First-principles data

With r²SCAN, we obtain for a Ga atom (with a share of the trapped electrons; neighbours O at 1.87, 1.90 and 1.93 Å; nearest metal Zn at 2.62 Å; 1.82 Å from the defect) at an O vacancy (charge 0; the missing O was bonded to 1 Ga and 3 Zn; nearest metals Zn at 1.7 Å, Zn at 1.8 Å, Ga at 1.8 Å, Zn at 2.6 Å and In at 3.4 Å) in am-InGaZnO4 (remark: such values missed their lab check; a learned potential made the glass) a ⁷¹Ga quadrupolar coupling constant C_Q of -16.1 MHz and a quadrupole asymmetry parameter η of 0.26.